Si(100)-(2×1), with one OH and one H on each dimer, and every OH on the same side of the row versus methylated amorphous SiO2 (a model of SiOCH), with 2.8 Si-CH3 and 1.4 OH per nm², initial uptake of tricarbonyl(2,3-dimethylbutadiene)ruthenium with no inhibitor, precursor partial pressure 10 Pa
functional: transition-state theory on optB88-vdW//r2SCAN+rVV10 (no better than guessing on published processes)
remark: r2SCAN+rVV10 missed its lab check on sticking probabilities; first steps on ideal surfaces, not a film's selectivity; one patch of a glass that a learned potential made; the limits are for a further step that takes 1 s or no time; the slab may have a lower form; this approach missed its lab check on selectivity; uptake on SiOCH may be too low
lower limit of log10 of the uptake rate on hydroxylated Si over that on SiOCH (150 °C): -3.1
lower limit of log10 of the uptake rate on hydroxylated Si over that on SiOCH (250 °C): -4.0
lower limit of log10 of the uptake rate on hydroxylated Si over that on SiOCH (350 °C): -3.1
upper limit of log10 of the uptake rate on hydroxylated Si over that on SiOCH (150 °C): -1.7
upper limit of log10 of the uptake rate on hydroxylated Si over that on SiOCH (250 °C): 0.6
upper limit of log10 of the uptake rate on hydroxylated Si over that on SiOCH (350 °C): 1.6